compound & space group & system & functional & remark & result & measured \\
\hline
Ti$_2$TaAl$_9$ & P$\bar{1}$, #2 & Cd atom occupying an Al lattice site (site 3 of 4), 1 in 18 & hybrid DFT (HSE06) & - & mean density of states in a window of roughly ±0.4 eV centred on E$_F$ 0.301 states/eV per atom & - \\
strontium scandate (SrSc$_2$O$_4$) & Cmcm, #63 & Pb atom occupying a Sc lattice site, 1 in 12 & DFT-PBEsol & doubtful: the moment doesn't fit the electron count, so bands are partly filled on this k-mesh & total magnetic moment per cell 0.782 Bohr magnetons; maximum site-projected spin moment 0.133 Bohr magnetons & - \\
tsumoite (bismuth monotelluride) & - & - & r2SCAN+D3(BJ) & - & length of lattice vector a 4.430 Å; cell parameter along the c axis 24.50 Å & a = 6.47 Å (298 K) \\
ordered Sn$_{0.5}$Ge$_{0.5}$S$_{0.25}$Se$_{1.75}$ & Pm, #6 & neutral H interstitial, 24-atom cell, from the pure elements & PET-OMat-S+D3(BJ) (machine-learned potential) & - & defect formation energy -0.1 eV & - \\
Cs$_2$GeP$_2$ & Ibam, #72 & - & DFT (LDA) & - & calculated widest band gap in the vicinity of the Fermi level 0.927 eV; calculated electronic gap between occupied and empty levels 0.927 eV & - \\
TiMnRuSn(110) surface & F$\bar{4}$3m, #216 & 4.3 Å film & DFT-PBEsol & doubtful & work function 4.2 eV & - \\
ordered PbS$_{0.5}$Se$_{0.25}$Te$_{0.25}$ & C2, #5 & neutral antisite Pb on the Te sublattice, 32-atom cell & DFT (r2SCAN) & - & mean outward relaxation of the nearest neighbours around the defect -0.021 Å; maximum change in position of a host atom 0.093 Å & - \\
ScPb$_2$BiO$_6$(010) surface & P2$_1$/c, #14 & 11.7 Å film & DFT (r2SCAN) & - & electron affinity χ 4.6 eV & - \\